Simulation summary

DFT-PBEsol gives a (001) film of Ti5Ru6As (about 13 Å thick (on the ordered crystal's own axes), with Mn for the outermost Ti) a work function Φ of 4.59 eV.